Computed values

Within DFT (r2SCAN), Ba7Ti(BO3)6 [R-3] (at 300 K) is found to have a 50% thermal conductivity accumulation frequency at 100 nm grain size of 41 1/cm and a 90% thermal conductivity accumulation frequency at 100 nm grain size of 217 1/cm.
Within DFT (r2SCAN), chalcopyrite CdSiAs2 is found to have a combined compliance S11 + S12 (0 K) of 11.6 1/TPa, a s13(0 K) of -7.13 1/TPa and a s33(0 K) of 20.2 1/TPa.